Calculated properties

* Al<sub>3</sub>Hf (space group I4/mmm), free-standing 0.94 nm thick (112) film, D022 structure, 4 atomic planes, 300 K, transport direction [1-10]: RPBE on rescaled r2SCAN geometries (remark: not checked against measurements) ballistic conductance per unit width G/W 4.32 G₀/nm, specific ballistic conductance G<sub>b</sub>/A 0.352 ×10¹⁵ S/m², (G<sub>bal</sub>/A)/(G<sub>bal</sub>/A)_bulk 0.775, (σ/τ)/(σ/τ)_bulk at equal constant τ 0.385
* Al<sub>3</sub>Zr (space group I4/mmm), free-standing 1.08 nm thick (001) film, 7-atomic-layer D023 slab, both terminations Al, each cut 2.14 Å above the adjacent Al/Zr layer below it, 300 K, in-plane current along [010]: DFT (r2SCAN) (remark: not checked against measurements) Sharvin conductance per width G<sub>Sh</sub>/W at a Fermi-level offset of -0.2 eV 8.20 G₀/nm, Sharvin conductance per width G<sub>Sh</sub>/W at a Fermi-level offset of -0.1 eV 8.36 G₀/nm, Sharvin conductance per width G<sub>Sh</sub>/W at a Fermi-level offset of +0.1 eV 7.13 G₀/nm, Sharvin conductance per width G<sub>Sh</sub>/W at a Fermi-level offset of +0.2 eV 7.13 G₀/nm
* Mo2N (space group I41/amd), free-standing 1.12 nm thick (101) film, 18 atomic layers, both faces Mo-terminated and cut 0.94 Å above the next Mo/N layer, 300 K, current along [010]: RPBE on rescaled r2SCAN geometries (remark: not checked against measurements) Sharvin conductance per width G<sub>Sh</sub>/W at a Fermi-level offset of -0.2 eV 6.11 G₀/nm, Sharvin conductance per width G<sub>Sh</sub>/W at a Fermi-level offset of -0.1 eV 5.95 G₀/nm, Sharvin conductance per width G<sub>Sh</sub>/W at a Fermi-level offset of +0.1 eV 6.44 G₀/nm, Sharvin conductance per width G<sub>Sh</sub>/W at a Fermi-level offset of +0.2 eV 6.48 G₀/nm
* MoSi<sub>2</sub> (space group I4/mmm), free-standing 2.94 nm thick (110) film, 13-atomic-layer slab, ordered N adsorption on the top side at a coverage of 5.6 × 10¹⁴ atoms/cm², conduction along [1-10] at 300 K: DFT (r2SCAN) (remark: not checked against measurements) ballistic conductance per unit width G/W 5.88 G₀/nm, specific ballistic conductance G<sub>b</sub>/A 0.155 ×10¹⁵ S/m², (G<sub>bal</sub>/A)/(G<sub>bal</sub>/A)_bulk 1.37, (σ/τ)/(σ/τ)_bulk at equal constant τ 0.811, fraction of the adsorbate-free film's ballistic conductance along the same lattice direction 0.730
* HfSi2 (space group Cmcm), free-standing 1.82 nm thick (001) film, 10 atomic layers, 300 K, current along [100]: PBEsol on rescaled r2SCAN geometries (remark: not checked against measurements) ballistic conductance per unit width G/W 6.47 G₀/nm, specific ballistic conductance G<sub>b</sub>/A 0.277 ×10¹⁵ S/m², (G<sub>bal</sub>/A)/(G<sub>bal</sub>/A)_bulk 0.740, (σ/τ)/(σ/τ)_bulk at equal constant τ 0.498
* TaN (space group P-6m2), free-standing 0.72 nm thick (0001) film, conduction along [1-100] at 300 K, ordered array of 6.7 hydrogen adatoms per nm² on the upper face of 5 atomic layers ending in tantalum on both sides: DFT (r2SCAN) (remark: not checked against measurements; magnetic here, unlike the bulk, perhaps spuriously; functionals differ widely on its moments; not relaxed again in its lowest spin state; another spin state competes) Sharvin conductance per width G<sub>Sh</sub>/W at a Fermi-level offset of -0.2 eV 5.58 G₀/nm, Sharvin conductance per width G<sub>Sh</sub>/W at a Fermi-level offset of -0.1 eV 4.75 G₀/nm, Sharvin conductance per width G<sub>Sh</sub>/W at a Fermi-level offset of +0.1 eV 3.01 G₀/nm, Sharvin conductance per width G<sub>Sh</sub>/W at a Fermi-level offset of +0.2 eV 2.61 G₀/nm
* TiSi2 (space group Cmcm), free-standing 0.71 nm thick (001) film, 4 atomic layers, 300 K, current along [1-10]: PBEsol on rescaled r2SCAN geometries (remark: not checked against measurements) ballistic conductance per unit width G/W 5.29 G₀/nm, specific ballistic conductance G<sub>b</sub>/A 0.578 ×10¹⁵ S/m², (G<sub>bal</sub>/A)/(G<sub>bal</sub>/A)_bulk 2.30, (σ/τ)/(σ/τ)_bulk at equal constant τ 2.78
* Pd2Al3 (space group P-3m1), free-standing 0.21 nm thick (11-20) film, 1 atomic layer, 300 K, current along [1-100]: DFT (r2SCAN) (remark: not checked against measurements) ballistic conductance per unit width G/W 2.83 G₀/nm, specific ballistic conductance G<sub>b</sub>/A 1.04 ×10¹⁵ S/m², (G<sub>bal</sub>/A)/(G<sub>bal</sub>/A)_bulk 1.90, (σ/τ)/(σ/τ)_bulk at equal constant τ 1.38
* NiSi (space group Pnma), free-standing 1.28 nm thick (100) film, 20 atomic layers, both faces Si-terminated and cut 0.87 Å above the next Ni layer, with 5.4 Cl atoms/nm² adsorbed in an ordered layer on the top face, 300 K, current along [010]: DFT (r2SCAN) (remark: not checked against measurements) Sharvin conductance per width G<sub>Sh</sub>/W at a Fermi-level offset of -0.2 eV 8.82 G₀/nm, Sharvin conductance per width G<sub>Sh</sub>/W at a Fermi-level offset of -0.1 eV 8.43 G₀/nm, Sharvin conductance per width G<sub>Sh</sub>/W at a Fermi-level offset of +0.1 eV 8.40 G₀/nm, Sharvin conductance per width G<sub>Sh</sub>/W at a Fermi-level offset of +0.2 eV 8.38 G₀/nm
* OsSi (space group Pm-3m), free-standing 1.46 nm thick (110) film, 7 atomic layers, 300 K, current along [1-10]: PBEsol + non-self-consistent spin-orbit coupling on rescaled r2SCAN geometries (remark: not checked against measurements) Sharvin conductance per width G<sub>Sh</sub>/W at a Fermi-level offset of -0.2 eV 9.41 G₀/nm, Sharvin conductance per width G<sub>Sh</sub>/W at a Fermi-level offset of -0.1 eV 7.84 G₀/nm, Sharvin conductance per width G<sub>Sh</sub>/W at a Fermi-level offset of +0.1 eV 6.43 G₀/nm, Sharvin conductance per width G<sub>Sh</sub>/W at a Fermi-level offset of +0.2 eV 5.80 G₀/nm
* IrSi (space group Pnma), free-standing 1.88 nm thick (001) film, slab of 24 atomic planes cleaved to leave Si 0.89 Å above the underlying Ir plane on each face, conduction along [100] at 300 K: PBEsol + non-self-consistent spin-orbit coupling on rescaled r2SCAN geometries (remark: not checked against measurements) Sharvin conductance per width G<sub>Sh</sub>/W at a Fermi-level offset of -0.2 eV 4.05 G₀/nm, Sharvin conductance per width G<sub>Sh</sub>/W at a Fermi-level offset of -0.1 eV 4.55 G₀/nm, Sharvin conductance per width G<sub>Sh</sub>/W at a Fermi-level offset of +0.1 eV 3.40 G₀/nm, Sharvin conductance per width G<sub>Sh</sub>/W at a Fermi-level offset of +0.2 eV 3.44 G₀/nm
* PtAl (space group P213), free-standing 0.73 nm thick (100) film, 6 atomic layers, both faces Al/Pt-terminated and cut 0.92 Å above the next Al/Pt layer, with 4.2 Cl atoms/nm² adsorbed in an ordered layer on the top face, 300 K, current along the less conductive in-plane <100> axis: PBEsol on rescaled r2SCAN geometries (remark: not checked against measurements) ballistic conductance per unit width G/W 3.46 G₀/nm, specific ballistic conductance G<sub>b</sub>/A 0.368 ×10¹⁵ S/m², (G<sub>bal</sub>/A)/(G<sub>bal</sub>/A)_bulk 1.76, (σ/τ)/(σ/τ)_bulk at equal constant τ 1.69, fraction of the adsorbate-free film's ballistic conductance along the same lattice direction 0.752
* Al<sub>3</sub>Ir (space group P6<sub>3</sub>/mmc), free-standing 0.85 nm thick (11-20) film, 4-monolayer film, J ∥ [0001], 300 K: PBEsol on rescaled r2SCAN geometries (remark: not checked against measurements) Sharvin conductance per width G<sub>Sh</sub>/W at a Fermi-level offset of -0.2 eV 3.27 G₀/nm, Sharvin conductance per width G<sub>Sh</sub>/W at a Fermi-level offset of -0.1 eV 3.16 G₀/nm, Sharvin conductance per width G<sub>Sh</sub>/W at a Fermi-level offset of +0.1 eV 3.22 G₀/nm, Sharvin conductance per width G<sub>Sh</sub>/W at a Fermi-level offset of +0.2 eV 3.74 G₀/nm
* W2N (space group I41/amd), free-standing 0.38 nm thick (101) film, 6 atomic layers, both faces W-terminated and cut 0.94 Å above the next N/W layer, 300 K, current along [1-1-1]: PBEsol + non-self-consistent spin-orbit coupling on rescaled r2SCAN geometries (remark: not checked against measurements) ballistic conductance per unit width G/W 5.01 G₀/nm, specific ballistic conductance G<sub>b</sub>/A 1.03 ×10¹⁵ S/m², (G<sub>bal</sub>/A)/(G<sub>bal</sub>/A)_bulk 1.28, (σ/τ)/(σ/τ)_bulk at equal constant τ 0.927
* Pt<sub>2</sub>Si (space group I4/mmm), free-standing 0.81 nm thick (112) film, 4-monolayer film, J ∥ [11-1], 300 K: DFT (r2SCAN) (remark: not checked against measurements) ballistic conductance per unit width G/W 8.66 G₀/nm, specific ballistic conductance G<sub>b</sub>/A 0.823 ×10¹⁵ S/m², (G<sub>bal</sub>/A)/(G<sub>bal</sub>/A)_bulk 1.02, (σ/τ)/(σ/τ)_bulk at equal constant τ 0.852
* CoSi2 (space group Fm-3m), free-standing 1.13 nm thick (110) film, 6 atomic layers, with 5 Cl atoms/nm² adsorbed in an ordered layer on the top face, 300 K, current along [001]: RPBE on rescaled r2SCAN geometries (remark: not checked against measurements) ballistic conductance per unit width G/W 4.80 G₀/nm, specific ballistic conductance G<sub>b</sub>/A 0.326 ×10¹⁵ S/m², (G<sub>bal</sub>/A)/(G<sub>bal</sub>/A)_bulk 0.414, (σ/τ)/(σ/τ)_bulk at equal constant τ 0.187, fraction of the adsorbate-free film's ballistic conductance along the same lattice direction 0.888
* NbSi<sub>2</sub> (space group P6<sub>2</sub>22), free-standing 1.2 nm thick (10-10) film, 17 atomic planes, both surfaces truncated at the Si plane 0.66 Å above the next Si plane, current in the [1-210] direction at 300 K: DFT (r2SCAN) (remark: not checked against measurements) ballistic conductance per unit width G/W 3.59 G₀/nm, specific ballistic conductance G<sub>b</sub>/A 0.231 ×10¹⁵ S/m², (G<sub>bal</sub>/A)/(G<sub>bal</sub>/A)_bulk 0.647, (σ/τ)/(σ/τ)_bulk at equal constant τ 0.317
* ZrSi2 (space group Cmcm), free-standing 0.55 nm thick (001) film, 3 atomic layers, 300 K, current along [100]: PBEsol + non-self-consistent spin-orbit coupling on rescaled r2SCAN geometries (remark: not checked against measurements) Sharvin conductance per width G<sub>Sh</sub>/W at a Fermi-level offset of -0.2 eV 4.74 G₀/nm, Sharvin conductance per width G<sub>Sh</sub>/W at a Fermi-level offset of -0.1 eV 4.96 G₀/nm, Sharvin conductance per width G<sub>Sh</sub>/W at a Fermi-level offset of +0.1 eV 5.25 G₀/nm, Sharvin conductance per width G<sub>Sh</sub>/W at a Fermi-level offset of +0.2 eV 4.67 G₀/nm
* Pt2Al3 (space group P-3m1), free-standing 0.21 nm thick (01-12) film, 3 atomic layers, 300 K, current along [2-1-10]: PBEsol + non-self-consistent spin-orbit coupling on rescaled r2SCAN geometries (remark: not checked against measurements; very sensitive to the Fermi level) ballistic conductance per unit width G/W 1.72 G₀/nm, specific ballistic conductance G<sub>b</sub>/A 0.631 ×10¹⁵ S/m², (G<sub>bal</sub>/A)/(G<sub>bal</sub>/A)_bulk 1.32, (σ/τ)/(σ/τ)_bulk at equal constant τ 1.68
* RhSi (space group Pnma), free-standing 0.46 nm thick (010) film, 3-monolayer film, J ∥ [100], 300 K: DFT (r2SCAN) (remark: not checked against measurements; magnetic here, unlike the bulk, perhaps spuriously; functionals differ widely on its moments) Sharvin conductance per width G<sub>Sh</sub>/W at a Fermi-level offset of -0.2 eV 1.81 G₀/nm, Sharvin conductance per width G<sub>Sh</sub>/W at a Fermi-level offset of -0.1 eV 2.20 G₀/nm, Sharvin conductance per width G<sub>Sh</sub>/W at a Fermi-level offset of +0.1 eV 3.76 G₀/nm, Sharvin conductance per width G<sub>Sh</sub>/W at a Fermi-level offset of +0.2 eV 3.64 G₀/nm
* VSi2 (space group P6222), free-standing 1.05 nm thick (0001) film, 5 atomic layers, 300 K, current along [11-20]: RPBE on rescaled r2SCAN geometries (remark: not checked against measurements) ballistic conductance per unit width G/W 4.35 G₀/nm, specific ballistic conductance G<sub>b</sub>/A 0.316 ×10¹⁵ S/m², (G<sub>bal</sub>/A)/(G<sub>bal</sub>/A)_bulk 0.759, (σ/τ)/(σ/τ)_bulk at equal constant τ 0.766, majority-spin fraction of the ballistic conductance 40 %
* TiAl (space group P4/mmm), free-standing 1.39 nm thick (111) film, hkl and uvw in the 4-atom cell basis, number of atomic layers = 6, temperature 300 K, transport direction [11-2]: DFT (r2SCAN) (remark: not checked against measurements; a lower magnetic state may have been missed; magnetic here, unlike the bulk, perhaps spuriously) Sharvin conductance per width G<sub>Sh</sub>/W at a Fermi-level offset of -0.2 eV 8.39 G₀/nm, Sharvin conductance per width G<sub>Sh</sub>/W at a Fermi-level offset of -0.1 eV 8.17 G₀/nm, Sharvin conductance per width G<sub>Sh</sub>/W at a Fermi-level offset of +0.1 eV 8.67 G₀/nm, Sharvin conductance per width G<sub>Sh</sub>/W at a Fermi-level offset of +0.2 eV 8.37 G₀/nm
* WC (space group P-6m2), free-standing 1.28 nm thick (0001) film, conduction along [1-100] at 300 K, ordered array of 6.8 fluorine adatoms per nm² on the upper face of 9 atomic layers ending in tungsten on both sides: PBEsol + non-self-consistent spin-orbit coupling on rescaled r2SCAN geometries (remark: not checked against measurements) ballistic conductance per unit width G/W 6.40 G₀/nm, specific ballistic conductance G<sub>b</sub>/A 0.390 ×10¹⁵ S/m², (G<sub>bal</sub>/A)/(G<sub>bal</sub>/A)_bulk 1.31, (σ/τ)/(σ/τ)_bulk at equal constant τ 1.13, fraction of the adsorbate-free film's ballistic conductance along the same lattice direction 0.909
* Re (space group P6<sub>3</sub>/mmc), free-standing 1.78 nm thick (0001) film, 8-monolayer film, J ∥ [1-100], 300 K: RPBE on rescaled r2SCAN geometries (remark: not checked against measurements) ballistic conductance per unit width G/W 23.5 G₀/nm, specific ballistic conductance G<sub>b</sub>/A 1.01 ×10¹⁵ S/m², (G<sub>bal</sub>/A)/(G<sub>bal</sub>/A)_bulk 0.918, (σ/τ)/(σ/τ)_bulk at equal constant τ 0.987